First-principles data

At the Boltzmann equation in the hybrid HSE06 level, BiAl2P (space group I-42d) shows an off-diagonal fraction κOD/κL at 300 K from phonon Boltzmann transport at the HSE06 level of 0.43 %, a maximum-to-minimum directional phonon thermal conductivity ratio at 300 K from HSE06 of 1.18, a smallest principal value of the lattice thermal conductivity tensor at 300 K (HSE06) of 20.44 W m-1 K-1, a mode-averaged phonon linewidth normalized by frequency at 300 K with the HSE06 hybrid functional of 0.5 % and an average lattice thermal conductivity at 300 K from the Boltzmann transport equation (HSE06) of 22.93 W m-1 K-1.

At the r²SCAN level, FeRe3 (space group P6_3/mmc) shows a calculated density of 18.46 g/cm3, a cohesive energy Ec of 6.63 eV/atom and a DOS at the Fermi level of 0.83 per eV per atom.

According to r²SCANh, AlScO3 (space group P6_3cm) has a formation energy per atom of -3.6 eV/atom.

According to r²SCAN, the PbTe2 (112) surface (space group I4/mcm) has a work function φ of 4.3 eV.

According to Boltzmann equation in r²SCAN+rVV10, ordered InAs0.75P0.25 (space group P-43m) has a wave-like tunneling fraction of the lattice thermal conductivity at 300 K from the Boltzmann transport equation with r2SCAN of 1.00 %, an anisotropy factor κ_lat(max)/κ_lat(min) at T = 300 K from the BTE with the r2SCAN meta-GGA of 1.00, a minimum principal component of κph(300 K) from the BTE at the r²SCAN level of 29.28 W m-1 K-1, a r2SCAN BTE mode-averaged phonon linewidth normalized by frequency at 300 K of 0.90 % and an isotropically averaged lattice contribution to the thermal conductivity at 300 K (vdW-corrected r2SCAN) of 29.28 W m-1 K-1.

At the HSE06 level, ordered Mg0.875Hg0.0625Cd0.0625O (space group P4/mmm) shows a calculated band gap including spin-orbit coupling of 2.82 eV, a calculated density of 4.73 g/cm3 and an energy relative to the most stable decomposition products of 95 meV atom⁻¹.

At the r²SCAN level, the Ga7Cu2Rh (102) surface (space group P4/mnc) shows a surface formation energy of 0.9 J m⁻².

At the anisotropic Eliashberg theory in r²SCAN level, CaGe3 (space group I4/mmm) shows an anisotropic Migdal–Eliashberg critical temperature Tc (r²SCAN, SOC-corrected where applicable) of 7.1 K.

According to G0W0 from r²SCAN, OsCa4N4 (space group P-1) has a hot-electron lifetime at 2 eV (G0W0) of 3.5 fs, an inelastic mean free path of electrons at 2 eV from one-shot GW of 0.6 nm, an inelastic mean free path of electrons at 5 eV from one-shot GW of 0.3 nm, an inelastic lifetime τ of 2 eV holes in the G0W0 approximation of 5.9 fs and a G0W0 hole inelastic mean free path at 2 eV of 0.5 nm.

At the r²SCAN level, TlZr4C3 (space group P6_3/mmc) shows an incompressibility of 159 GPa.

At the r²SCAN+U level, NiAg3F6 (space group P2_1/c) shows a net spin moment of 0.1 Bohr magnetons per atom.

According to r²SCAN, for the best-conducting or the mean polarisation, ZnCo2Si (space group Fm-3m) (remark: above a zero of ε1 at 1.79 eV that is too damped to count) has a first plasmon energy Ep (best-conducting or mean polarisation) of 20.48 eV.